According to r²SCAN, the (150) surface of Ti3GeC (space group Cmcm) has a workfunction of 3.77 eV.